PBEsol run on Y8C4Bi (space group C2/m), neutral Y vacancy (site 4 of 4), 26-atom cell, from the pure elements finished: ΔE_f = 3.2 eV
HISS run on Ti5Pt3 (space group Cmmm) finished: D(E) averaged from about 0.4 eV below to about 0.4 eV above E_F = 0.638 states/eV per atom
LDA run on tetragonal Ca4Mg4Si3Ge (space group I4mm) (remark: doubtful: it includes the strain energy of another functional's geometry) finished: energy relative to the composition-weighted average of CaMgGe and CaMgSi in their P4/nmm forms = 0.038 meV/atom
LDA run on CsPbBiCl6 (space group P312), neutral Cl interstitial, 27-atom cell, from the pure elements (remark: doubtful: it includes the strain energy of another functional's geometry) finished: ΔE_f = 0.1 eV
LDA run on hexagonal LaNi2Ga (space group P63/mmc) finished: D(E) averaged from about 0.2 eV below to about 0.2 eV above E_F = 0.772 states/eV per atom
r2SCAN+rVV10 run on tetragonal Ti3FeIr2 (110) surface (space group P4/mmm), 8.2 Å slab (remark: doubtful) finished: surface energy per unit area = 2.4 J m⁻²
rVV10 run on orthorhombic W2S3Se (space group Imm2), H_i^0, 24-atom cell, chemical potentials of the pure elements finished: ΔE_f = 1.4 eV
r2SCAN run on CoTeBr (space group Pmmn), sheet, 1 layer finished: magnetic moment per atom = 0.0 Bohr magnetons per atom
PBEsol+DMFT run on monoclinic CoCu2 (space group P2/m) finished: largest lasting magnetic moment of any d shell in the paramagnetic regime = 1.107 Bohr magnetons, largest unscreened (instantaneous) d-shell local moment = 1.664 Bohr magnetons, m*/m_band = 3.170
PBEsol run on PdAuSn4 (space group P4/mmm) finished: elastic constant C33 = 106.7 GPa, elastic constant C44 = 4.40 GPa, Hill-averaged Poisson ratio = 0.452
HSE06 run on tetragonal Ta2Co5NiAl4 (space group I4/mmm) finished: calculated bandgap = 0.0 eV
r2SCAN run on monoclinic Ga2AlAsSb2 (space group Cm), Ge_Al, on 1 of 6 sublattice sites finished: unit cell dimension a = 14.02 Å, cell parameter along the b axis = 4.276 Å, lattice parameter c = 5.997 Å, average of the 4 shortest interatomic distances from the doping site = 2.635 Å
HISS run on trigonal SrVZnF6 (space group P312) finished: calculated bandgap = 4.0 eV
PBEsol run on orthorhombic Rb2Na4AsP (space group Pmm2) finished: bulk modulus K = 16 GPa
r2SCAN run on Ba2TaN3 (space group C2/c), (001) surface, 19.7 Å film finished: surface energy per unit area = 0.7 J m⁻²
optB88-vdW run on Au5Sb3 (space group Pmm2), neutral Sb vacancy (site 1 of 3), 32-atom cell, Au-rich (remark: doubtful: it includes the strain energy of another functional's geometry) finished: ΔE_f = -0.8 eV